Q: What does PBEsol + non-self-consistent spin-orbit coupling on rescaled r2SCAN geometries give for an unsupported 0.46-nm-thick nanosheet with (111) faces, made of cubic W (tungsten) (Im-3m) (at 300 K, for charge transport in the [1-21] direction in a slab of 5 atomic planes) (remark: not checked against measurements; very sensitive to the Fermi level)?
A: The CRTA conductivity divided by the bulk value at identical τ is 0.0634.